## antipolar orthorhombic (Pbca) ZrO2 with Zn on 6.25% of the cation sites and Mo on 6.25% of the cation sites, stress-free, one quasi-random Zr28Zn2Mo2O64 cell
LDA results
remark: not checked against measurements
minimum pseudocubic lattice parameter: 4.964 angstrom
intermediate axis length of the pseudocubic unit cell: 5.018 angstrom
longest cell edge in the pseudocubic setting: 5.186 angstrom

## amorphous In-Zn oxide (In:Zn = 1:3), In atom (with a share of the trapped electrons; neighbours O at 2.19, 2.24, 2.24 and 2.34 Å; nearest metal Zn at 2.78 Å; 2.46 Å from the defect) at interstitial H (charge -1; as a hydroxyl; nearest metals In at 2.5 Å, Zn at 2.5 Å, Zn at 2.6 Å, Zn at 2.6 Å and Zn at 2.7 Å)
LAK on r2SCAN geometries results
remark: such values missed their lab check, which had only other elements; a learned potential made the glass; it may ionize in a larger cell; metals trap two of the electrons, and in HSE06 such forms are almost never as stable as charge +1; includes a lasting rearrangement of the glass
¹¹⁵In C_Q: -184 MHz
η (EFG): 0.73

## H2O2/F⁻ oxidation of the Si-H bond in the SiGe cluster model Si(GeH3)3-H, in water, multi-step oxidation pathway, 3 extra explicit waters, 1 mol L⁻¹ pre-associated etchant
r2SCAN-D4/SMD//B3LYP-D4 results
remark: this method missed its lab check; the change with temperature is unreliable
log10(k_Eyring/s⁻¹) per bond at 80 °C with 1 mol/L pre-associated etchant: -1.5

## non-crystalline In–Ga–Zn oxide with [In]:[Ga]:[Zn] = 1:3:6, O atom (bonded to 2 Ga and 1 Zn; 2.73 Å from the defect) at an O vacancy (charge 0; the missing O was bonded to 2 Ga and 1 Zn; nearest metals Ga at 1.5 Å, Ga at 1.6 Å, Zn at 2.4 Å, Ga at 3.3 Å and Zn at 3.5 Å)
r2SCAN results
remark: not checked against measurements; a learned potential made the glass; with the core hole its sign may differ
O 1s BE shift (initial state only) vs. mean O BE of the defect-free film: -0.12 eV
ΔEB(O 1s, initial state) with respect to the same site in the defect-free cell: 0.07 eV

## gas-phase formation of Ta(CH3)2Cl3 and CH4 from Ta(CH3)3Cl2 and HCl by protonolysis
r2SCAN-D4//ωB97X-D3(BJ) results
remark: the same calculation in ωB97M-V missed its lab check on activation energies
298 K activation enthalpy for the singlet channel measured from the separated-reactant asymptote: 14.4 kJ mol⁻¹

## non-crystalline In–Ga–Zn oxide with [In]:[Ga]:[Zn] = 1:4:1, O atom (bonded to 1 In and 2 Ga; 3.98 Å from the defect) at interstitial H (charge -1; as a hydroxyl; nearest metals Ga at 2.4 Å, Ga at 2.7 Å, In at 2.8 Å, In at 3.0 Å and Ga at 3.1 Å)
LAK on r2SCAN geometries results
remark: such values missed their lab check; a learned potential made the glass; metals trap two of the electrons, and in HSE06 such forms are almost never as stable as charge +1
nuclear quadrupole coupling constant C_Q of ¹⁷O: 3.69 MHz

## monoclinic hafnium oxide [P2_1/c, no. 14], S at the O position adjacent to Ti at the Hf position, charge +1, spin 1/2, on the O site with 3 Hf at a mean 2.08 Å, about C1 symmetry, nucleus: O with 2 Hf at 2.06 to 2.09 Å, 1 Ti at 2.19 Å and 1 S at 2.27 Å, 2.27 Å from the atom with the most spin
r2SCAN on HSE06 geometries results
remark: this charge is never the stable one
¹⁷O quadrupolar coupling constant CQ: -3.87 MHz
atomic spin population (Voronoi partitioning): 0.302 electrons

## boron nitride [F-43m, no. 216], C at the B position adjacent to C at the B position, charge -1, spin 1/2, about C1 symmetry, nucleus: N with 3 B at 1.47 to 1.49 Å, 1.95 Å from the atom with the most spin
r2SCAN on HSE06 geometries results
remark: this charge is never the stable one; in a test radical the isotropic part was over 25% off the all-electron value
¹⁴N isotropic hyperfine coupling constant: 83.5 MHz
¹⁴N anisotropic hyperfine constant b (A∥ = a + 2b): 15.2 MHz

## a 6-atom Pd cluster on Rh(111), lowest heaped or upright form
PBEsol results
d_min(Pd-Pd) in the cluster: 2.57 angstrom
closest contact with a surface Rh atom: 2.51 angstrom
net Bader charge of the cluster: -0.25 e
net spin magnetisation of the cluster by Hirshfeld partitioning: 0.0 μ_B
adhesion energy relative to the free cluster frozen in its supported geometry (positive = bound): 12.20 eV

## a free-standing (001) film of 10 cation layers cut from rutile (P42/mnm) TiO2, 2×2 cell, with 2 × (O replaced by 2 Cl) on each face per 84 Å² cell
PBEsol on r2SCAN+rVV10 geometries results
remark: not checked against measurements
surface formation energy (mean of both faces, relative to the crystal and free HCl and H2O at 0 K): 0.7 J/m2
formation energy of the Cl-substituted slab from the clean slab and HCl with loss of H2O, per O replaced by 2 Cl (negative if favourable): -1.519 eV
absolute vacuum-level difference between the two surfaces: 0.01 eV

## Ga2O3(010) (β phase, bare surface), reaction Ga(SCH3)2* + CH3SH(g) → Ga(SCH3)3* + H* (on O) at a top Ga atom (originally bonded to 3 O), in-plane supercell area: 1.37 nm2
rev-vdW-DF2//r2SCAN+rVV10 results
remark: not checked against measurements; a state may be metastable; the surface is metastable, as it has a lower form
ΔE of ligand uptake: -1.36 eV

## α-cristobalite SiO2(101) with 4.9 single silanols per nm², band of the S-H stretch of SH bonded to Hf (one mode per cell) at the reacting site after the step O-HfBr3* + H2S → O-HfBr2(SH)* + HBr (earlier: HfBr4 binds at O-H and loses Br as HBr), 1.6 nm² cell
r2SCAN+rVV10 results
remark: not checked against measurements; the product may have lower forms
infrared intensity per cell for polarization perpendicular to the surface: 0.0 km/mol

## bare Mo(110), one impact of a neutral 25 eV Kr atom, incident along the normal, aimed at a point 0.1 Å from the highest Mo atom, on a line that passes 0.10 Å from Mo at the top and 1.47 Å from Mo 2.1 Å below the top, slab at 0 K, at the moment of the greatest force on the projectile
RPBE on r2SCAN geometries results
remark: not checked against measurements; one trajectory, not a mean
E_pot relative to the resting slab plus the isolated projectile: 15.40 eV

## rutile SnO2 [P42/mnm], N on O's site next to N on O's site, charge -1, spin 1/2, about Cs symmetry, nucleus: Sn with 1 N at 2.01 Å and 5 O at 2.09 to 2.10 Å, 3.57 Å from the atom with the most spin
DD-PBE0 on HSE06 geometries results
remark: the isotropic part lacks core polarization
a_iso(¹¹⁹Sn): 21.7 MHz
anisotropic part (A∥ − a)/2 of the ¹¹⁹Sn hyperfine interaction: 0.63 MHz

## AbA BaB AbA configuration of a MoS2/WS2/MoS2 heterostack (bottom → top), anion positions in capital letters, lowest plane first, strained to remove the lattice mismatch
rev-vdW-DF2 results
remark: not checked against measurements; this method probably binds layers somewhat too strongly
interlayer binding energy per interface: 22.70 meV/Å²

## HfZrO4 [Pc], La on Hf's site next to N on O's site, an ordered alloy, in its lowest form at each charge
DD-r2SCAN results
remark: not checked against measurements
lowest eigenvalue of the elastic dipole tensor in charge state +2, with the Fermi level at the VBM (positive for lattice expansion): 16.1 eV
elastic dipole tensor, middle principal component, q = +2, EF at VBM, positive if the defect expands the lattice: 23.8 eV
maximum principal elastic dipole, charge +2, EF − E_VBM = 0 (positive for expansion): 32.6 eV